Computed values

metal-ferroelectric-metal stack of (111)-oriented Pca2_1 Hf₀.₅Zr₀.₅O₂ and Rh(111) electrodes at zero bias, 6 cation planes thick, ordered alloy, fcc Rh strained to fit the film, abrupt single-domain model, polarization counted from cubic fluorite, polarized from bottom to top, with one O vacancy just under cation plane 3 from the bottom (by its place in the cubic fluorite), on a site that is fourfold in the bulk, one per 45 Å², neutral cell, planes counted from the interface that the polarization points away from; r2SCAN+rVV10 (remark: not checked against measurements); ΔE_band relative to EF at cation plane no. 1 (defective − defect-free) -0.14 eV; ΔE_band relative to EF at cation plane no. 2 (defective − defect-free) -0.24 eV; ΔE_band relative to EF at cation plane no. 3 (defective − defect-free) -0.23 eV; ΔE_band relative to EF at cation plane no. 4 (defective − defect-free) -0.26 eV; ΔE_band relative to EF at cation plane no. 5 (defective − defect-free) -0.14 eV; ΔE_band relative to EF at cation plane no. 6 (defective − defect-free) -0.03 eV